Ta_6 on clean RuAl(110), not reacted with the substrate by GGA-PBEsol (remark: the same calculation in r2SCAN+rVV10 missed its lab check) => energy of the heaped or upright form less the flat-lying form 0.52 eV
Sn_4 on clean ZrN(100), not reacted with the substrate by RPBE (remark: the same calculation in r2SCAN+rVV10 missed its lab check; the program warned about an electronic state) => energy of the heaped or upright form less the flat-lying form 0.09 eV
cluster of 4 Fe atoms on Rh(111), not reacted with the substrate by RPBE (remark: the same calculation in r2SCAN+rVV10 missed its lab check) => energy of the heaped or upright form less the flat-lying form 0.86 eV
Pt_4/m-HfO2(-111) with 2.3 terminal OH/nm² and 2.3 bridging OH/nm², not reacted with the substrate by GGA-PBEsol (remark: the same calculation in r2SCAN+rVV10 missed its lab check) => energy of the heaped or upright form less the flat-lying form -0.64 eV
supported In_3 cluster on a single layer of MoSe2, not reacted with the substrate by rev-vdW-DF2 (remark: the same calculation in r2SCAN+rVV10 missed its lab check) => energy of the heaped or upright form less the flat-lying form 0.42 eV
cluster of 4 Fe atoms on α-cristobalite SiO2(101) with 4.9 surface F per nm², not reacted with the substrate by HSE06+D3(BJ)//r²SCAN+rVV10 (remark: the same calculation in r2SCAN+rVV10 missed its lab check; rests on an intact structure that is metastable against reacting with the surface) => energy of the heaped or upright form less the flat-lying form -0.56 eV
Mg_2 on H-terminated Si(100)-(2×1), one H per dimer atom, not reacted with the substrate by HSE06+D3(BJ)//r²SCAN+rVV10 (remark: the same calculation in r2SCAN+rVV10 missed its lab check) => energy of the heaped or upright form less the flat-lying form 0.17 eV